Calculated properties

HSE gives C on Si's site with added H near the interface of nitrided SiO2 on 4H-SiC(11-20) (2.3 Å into the 4H-SiC from interface 1) (remark: one site in one model; the passivant doesn't stay bonded at the defect; not checked against measurements) a hydrogen binding energy (> 0 if bound) relative to the interstitial 6.8 Å within 4H-SiC, EF at the VBM of 4H-SiC of 2.44 eV and an E_bind(H) w.r.t. H_i 6.8 Å into 4H-SiC, positive if bound, EF = E_midgap of 4H-SiC of 2.44 eV.